## Hf3 O8 Si1 in I-42m
vdW-DF2 results
hole conductivity effective mass (directional harmonic mean): 2.433 mₑ

## wurtzite ZnO in P6_3mc, sheared by +2.25% between the [11-20] and [1-100] axes
PBEsol results
hole conductivity effective mass (directional harmonic mean): 0.429 mₑ
energy relative to the unstrained structure: 0.706 meV/atom
shear stress σ_s: 0.861 GPa
experimental value: unstrained ZnO (wurtzite, P63mc): hole mass 0.59 m_e

## lead tin iodide Pb2SnI6 in R-3m
r²SCAN+rVV10 results
remark: doubtful
hole conductivity effective mass (directional harmonic mean): 3.473 mₑ

## Hf2 S3 Se3 Ti1 in R3
TASK results
hole conductivity effective mass (directional harmonic mean): 0.307 mₑ

## C4H10 in P21/c
PBEsol results
hole conductivity effective mass (directional harmonic mean): 3.239 mₑ

## scheelite SrWO4 in I4_1/a, sheared by +4.5% between the [001] and [100] axes
rMGGAC results
remark: doubtful
hole conductivity effective mass (directional harmonic mean): 2.576 mₑ

## I1 Ni1 O6 Rb1 in P312, under 6 GPa pressure
r²SCAN results
remark: doubtful
hole conductivity effective mass (directional harmonic mean): 3.546 mₑ

## C3 In1 N6 Y1 in Cm
r²SCAN results
remark: doubtful
hole conductivity effective mass (directional harmonic mean): 1.706 mₑ

## barium tungsten oxide Ba3WO6 in Fm-3m
mBJ results
remark: doubtful
hole conductivity effective mass (directional harmonic mean): 3.175 mₑ

## Ca3 O14 Sc3 Si2 Ta1 in P321
r²SCAN results
remark: doubtful
hole conductivity effective mass (directional harmonic mean): 3.978 mₑ

## C4H4N8 in P2_1/c
HSE06+D3(BJ) results
remark: doubtful
hole conductivity effective mass (directional harmonic mean): 3.043 mₑ

## indium gallium aluminum nitride In2Ga3Al2N7 in R3m
r²SCAN results
hole conductivity effective mass (directional harmonic mean): 0.565 mₑ

## Mo2 S1 Se2 Te1 in P3m1
rev-vdW-DF2 results
hole conductivity effective mass (directional harmonic mean): 1.019 mₑ

## strontium aluminum niobium oxide Sr2AlNbO6 in Fm-3m
AM05 results
remark: doubtful
hole conductivity effective mass (directional harmonic mean): 1.138 mₑ

## sodium lithium zinc sulfide NaLiZnS2 in P3m1, (0001) plane strained biaxially by +1.5%, remaining dimensions unchanged
BLYP+D3 results
hole conductivity effective mass (directional harmonic mean): 0.757 mₑ
energy relative to the unstrained structure: 3.229 meV/atom
average of the two in-plane principal stresses (tension taken as positive): 1.698 GPa

## FeOBr in P2/c
rVV10 results
remark: doubtful: the gap is so narrow that the bands may be inverted
hole conductivity effective mass (directional harmonic mean): 1.079 mₑ

## CsKInBi intermetallic in R3m, under 0.5 GPa pressure
r²SCAN results
hole conductivity effective mass (directional harmonic mean): 0.654 mₑ

## hafnium zirconium titanium oxide HfZrTiO6 in P3m1
PBEsol results
hole conductivity effective mass (directional harmonic mean): 0.704 mₑ

## CdI2-type SiS2
r²SCAN-L results
remark: doubtful
hole conductivity effective mass (directional harmonic mean): 0.517 mₑ

## Cd4 Mg1 S3 Se2 in R3m
LDA results
hole conductivity effective mass (directional harmonic mean): 0.254 mₑ

## F6 In1 Sb1 in C2/m, -3% axial strain in the [100] direction
LDA results
hole conductivity effective mass (directional harmonic mean): 1.112 mₑ

## As4 Cs1 N3 O6 in P6/mmm, sheared by +1.8% between the [1-100] and [11-20] axes
PBEsol results
remark: doubtful
hole conductivity effective mass (directional harmonic mean): 2.387 mₑ

## C16H4Cl4N4 in P-1
HSE06+D3 results
remark: doubtful
hole conductivity effective mass (directional harmonic mean): 1.343 mₑ

## potassium cerium silver sulfide K2CeAg2S4 in C2/m, -3% axial strain in the [001] direction
r²SCAN results
remark: doubtful
hole conductivity effective mass (directional harmonic mean): 1.098 mₑ

## Cl1 H3 Sn1 in Cmc2_1
TASK results
hole conductivity effective mass (directional harmonic mean): 1.844 mₑ

## Ag2CdSiS3Te in Cm
r²SCAN results
hole conductivity effective mass (directional harmonic mean): 0.768 mₑ

## KCaSbBr2Cl4 in C2
r²SCAN+rVV10 results
remark: doubtful
hole conductivity effective mass (directional harmonic mean): 1.974 mₑ

## indium gallium aluminum phosphide In5GaAlP7 in R3m, -2.4% (0001) biaxial strain
PBEsol results
hole conductivity effective mass (directional harmonic mean): 0.202 mₑ
energy relative to the unstrained structure: 13.32 meV/atom
average of the two in-plane principal stresses (tension taken as positive): -3.792 GPa

## brookite TiO2 in Pbca, sheared by +4.5% between the [010] and [001] axes
r²SCAN results
hole conductivity effective mass (directional harmonic mean): 1.580 mₑ
energy relative to the unstrained structure: 6.653 meV/atom
shear stress σ_s: 4.354 GPa
experimental value: unstrained TiO2 (anatase, I41/amd): hole mass 0.8 m_e (298 K)

## Ge1 O8 Si1 Ti2 in I-4m2
LDA results
hole conductivity effective mass (directional harmonic mean): 1.824 mₑ

## As1 Br1 Sr2 in R-3m
LDA results
hole conductivity effective mass (directional harmonic mean): 0.525 mₑ
modulus of rigidity (Hill average): 21.92 GPa
Young's modulus (Voigt–Reuss–Hill average): 55.20 GPa
elastic stiffness c11: 73.01 GPa
elastic stiffness c12: 22.31 GPa

## TlGaF6 in R-3
SCAN results
remark: doubtful
hole conductivity effective mass (directional harmonic mean): 2.823 mₑ